Computed values

Sc2Te3 [P-31c], conduction-band electrons | r2SCAN + SOC (remark: The undoped crystal's own electrons and holes change the coefficient by 10 μV/K or more up to 10¹⁹ per cm³ at 300 K, up to 10²⁰ at 600 K and up to 10²⁰ at 900 K, and the second set's often at heavier doping and lower temperature too. Those values, of which some even have their sign reversed, hang on the gap, and on giving electrons and holes the same relaxation time. r2SCAN usually makes a gap too narrow. HSE06 gives these bands a gap of 0.54 eV) | (PF/τ)_max (300 K): 19 ×10¹⁰ W/(m K² s) | (PF/τ)_max (600 K): 29 ×10¹⁰ W/(m K² s) | (PF/τ)_max (900 K): 32 ×10¹⁰ W/(m K² s)
K2ZrF6 [C2/c], at 300 K | r2SCAN meta-GGA | lattice thermal conductivity along the a axis within a single 100 nm grain: 1.3 W/(m·K) | single-grain lattice thermal conductivity κl (b axis, 100 nm grain): 0.82 W/(m·K) | phonon thermal conductivity in the c direction inside one 100 nm grain: 1.4 W/(m·K)
Ba4PdP2 [I-42d], at 300 kelvin | r2SCAN+rVV10 | phonon frequency below which 50% of the heat is carried: 30 cm⁻¹ | phonon frequency below which 90% of the heat is carried: 79 cm⁻¹
Ba3NiRu2O9 [P63/mmc], at 600 K | r2SCAN+U | third-order force as a percentage of the second-order force for classical thermal displacements: 24 | % of heat-carrying phonon scattering from 4ph processes: 13 | coherences' conductivity κC as a percentage of total lattice thermal conductivity: 22
TmBi2O4Cl [P4/mmm], free holes | r2SCAN + SOC | Seebeck coefficient (1e+18 cm⁻³ doping, 300 K): 577 μV K⁻¹ | Seebeck coefficient (1e+19 cm⁻³ doping, 300 K): 380 μV K⁻¹ | Seebeck coefficient (1e+20 cm⁻³ doping, 300 K): 193 μV K⁻¹ | Seebeck coefficient (1e+21 cm⁻³ doping, 300 K): 80 μV K⁻¹
CsAgUTe3 [Cmcm], at 300 kelvin | r2SCAN+rVV10 | lattice component of thermal conductivity (κl): 1.3 W/(m·K) | isotopically pure lattice thermal conductivity: 1.3 W/(m·K) | lattice thermal conductivity κL for 100 nm grains: 0.98 W/(m·K) | thermal diffusivity of the lattice: 1.1 mm²/s | isochoric volumetric heat capacity: 1.14 MJ/(m³ K) | heat-capacity-weighted anharmonic linewidth-to-frequency ratio in percent: 2.1
AgBi2O4 [P4/ncc], at 300 kelvin | r2SCAN meta-GGA | lattice thermal conductivity along the a axis: 3.5 W/(m·K) | LTC along the b-axis: 3.5 W/(m·K) | lattice thermal conductivity along the c axis: 4.9 W/(m·K)
Ca3Bi2Te6 [R-3m] | r2SCAN+rVV10 | mean on-site force constant Φii of Ca: 65 N/m | mean on-site force constant Φii of Bi: 75 N/m | mean on-site force constant Φii of Te: 71 N/m